Simulation summary

crystal	case	theory	remark	distance from Ru to its nearest bonded Al neighbour [angstrom]	longest Ru-Al bond distance [angstrom]	shortest Ru–Ru bond length [angstrom]	upper end of the Ru–Ru bond-length range [angstrom]	ruthenium–chlorine bond distance to the adsorbate [angstrom]
clean (110) surface of RuAl	surface Ru atom (bonded to 6 Al and 4 Ru, and to Cl of the adsorbate; 0.2 Å above the adsorbate-free surface's top heavy atom; one of 4 alike) beside intact adsorbed TaCl5, θ = 1.00 nm⁻²	r2SCAN+rVV10	at best metastable, as a reacted form is lower	2.55	2.69	2.99	3.12	2.40